DFT results

1. Zr₂AgS₄ (Fd-3m, #227), Se replacing S (Se(S)), 1 of 32 replaced: HSE06 electronic density of states near the Fermi level (within about 0.4 eV) 0.350 states/eV per atom
2. KNa₄I₅ (Immm, #71), Ca replacing K (Ca(K)), 1 of 5 replaced: PBEsol calculated widest band gap in the vicinity of the Fermi level 3.496 eV, calculated electronic gap between occupied and empty levels 0.000 eV
3. Ag8Al3 (C2/m), (001) surface, 10.1 Å film: rev-vdW-DF2 (remark: doubtful: it includes the strain energy of another functional's geometry) E_surf 1.26 J/m^2
4. SrS₆ (C2/c, #15): LDA (remark: doubtful) electron band mass 0.59 mₑ
5. Ti₃WSi₈ (C222, #21), Ge replacing Si (Ge(Si)) (next to 9 Si, 4 Ti and 1 W), 1 of 16 replaced: MACE-MPA-0 (machine-learned potential) substitution energy E_sub 0.43 eV
6. TaW₃Mo₃N₇ (Cm, #8), neutral W vacancy defect (v(W)) (site 1 of 3), supercell size: 42 atoms: HSE06 electronic density of states near the Fermi level (within about 0.4 eV) 0.309 states/eV per atom
7. HfTi₂Cu₃Ga₃ (Amm2, #38): PET-OMat-S (machine-learned potential) polycrystalline transverse sound velocity 2.751 km/s, θ_D from the mean sound velocity 368.4 K
8. Hf₂VS₂Se₄ (Cm, #8), atomically thin sheet, N = 2 layers: r²SCAN+D3(BJ) cleaving energy 0.37 J/m^2
9. anatase titanium dioxide, Br replacing O (Br(O)), 1 of 20 replaced: r2SCAN lattice parameter c 9.521 Å, average bond length at the dopant site (3 nearest neighbors) 2.475 Å, volume change per atom 4.520 %
10. Cd₄ZnTe₅ (I-4, #82): r2SCAN E_form -0.56 eV per atom
11. Ni₆SiGe (Fm-3m, #225): TM volume 10.7 A^3/atom
12. SrGeBr₄ (C2, #5), Li replacing Ge (Li(Ge)), 1 of 6 replaced: r²SCAN+rVV10 lattice parameter a 12.37 Å, b-axis lattice constant 4.464 Å, lattice parameter c 7.344 Å, average bond length at the dopant site (6 nearest neighbors) 2.961 Å, volume change per atom -1.429 %
13. IrNi₂(001) slab (I4/mmm, #139), 10.3 Å slab: rVV10 (remark: doubtful: it includes the strain energy of another functional's geometry) E_surf 2.37 J/m^2
14. PtPd₂In (P4/mmm, #123), Au replacing Pd (Au(Pd)), 25% Au-doped: TM electronic density of states near the Fermi level (within about 0.4 eV) 0.559 states/eV per atom
15. Sc₅Sb₄Se(001) slab (Immm, #71), 10.1 Å slab: LDA (remark: doubtful: it includes the strain energy of another functional's geometry) E_surf 1.30 J/m^2
16. BaSrRu₂Ir₂O₁₂ (C2, #5): BEEF-vdW net spin moment 0.11 μ_B/atom